Calculated properties

Compound	Symmetry	Method	Energy spacing of the two uppermost valence bands [eV]
BaGeO3	P-62m, #189	DFT-r2SCAN	0.00
Nb2O2(Se2O5)(SeO3)2	Pc	DFT-r2SCAN	0.13
C7H3Li2NO4	C2/c, #15	r²SCAN+rVV10	0.00
K4ThO4	C2/m, #12	DFT-r2SCAN	0.27
Be2GeCl6	C2/c, #15	DFT-r2SCAN	0.35
Sr2Zn2O2TeS	P3m1	DFT-r2SCAN	0.00
Li2Ge3Br8	C2/m, #12	r²SCAN+rVV10	0.04
C9H6BrNO	P21/c	r²SCAN+rVV10	0.00